According to DFT-PBE, tetragonal MnCoSr2O5 [P4/mmm] has a max. atomic spin moment ms of 2.978 Bohr magnetons.
At the DFT (r2SCAN) level, NiP2O6 [C2/c] shows a max. atomic spin moment ms of 1.756 Bohr magnetons.
At the DFT-PBE level, the tetragonal NiMnO2 (110) surface [P4/mmm] (thickness t = 4.4 Å) (remark: not the ground state) shows a max. atomic spin moment ms of 4.197 Bohr magnetons.
According to DFT-PBEsol, substitutional N on the O site (next to 2 Al and 2 Hf) in orthorhombic TiHfAl4O10 [Amm2] (10% N doping) (remark: doubtful: two programs disagree under PBEsol) has a max. atomic spin moment ms of 0.429 Bohr magnetons.